Q: What does r2SCAN give for a Cl-on-P substitution in HfZrAsP (space group #187) (1 out of 8)?
A: The ΔE_sub is 2.10 eV.

Task: estimate the r2SCAN result for Nb₂Rh₅Pt₅ (space group #12).
Answer: formation energy -0.48 eV atom⁻¹

Task: estimate the r2SCAN result for ordered In₀.₇₅Ga₀.₂₅N (space group #121).
Answer: unit-cell edge length a 4.877 Å and c-axis lattice parameter 9.707 Å

Task: estimate the r2SCAN result for AuIn2 (space group Fm-3m).
Answer: unit-cell edge length a 6.574 Å
Experimentally, it has a = 6.519 Å (CaF2 type).